DFT results

Compound	Symmetry	Method	Result
sodium lithium neptunium bromide NaLi₂NpBr₈	P1̄	r2SCAN+U	abs(m_spin) on Np (SOC) 2.37 μB
Fe₃At₈	C2/m	r2SCAN+rVV10	abs(m_spin) on Fe (SOC) 3.50 μB